OFR2 predicts that NbSi [Pnma] (remark: doubtful: it includes the strain energy of another functional's geometry) has an E − E(Cmcm) of 16.56 meV atom⁻¹.